[r²SCAN+rVV10] polar o-Hf0.5Zr0.5O2 with 3.12% of the cations replaced by Sr and 1.56% of the O sites left vacant as compensation, (111) film at 0% biaxial strain, one quasi-random Zr16Hf15SrO63 cell, single domain, axis 1 the long one and 3 along the polarization as counted from fluorite: clamped-ion term e33^(0) = 0.59 C m⁻², internal-strain term of e33 = -2.09 C m⁻², clamped-ion component C33 of the elastic tensor = 426 GPa
[rev-vdW-DF2] cyclo[C(CC)CCC(CH3)(O)CHCH] adsorbed on Ru(10-11) (remark: this method missed its lab check): ΔE_form with CH4, H2O and H2 gases as the energy reference = 9.09 eV